First-principles data

* YV6Sn6 in P6/mmm: r²SCAN net magnetic moment 0.00 μB/atom
* pyrochlore Ho2V2O7: a test of r2SCAN's magnetic order (no splitting calculated) (remark: not an altermagnet) mean altermagnetic splitting in HSE06 0.000 eV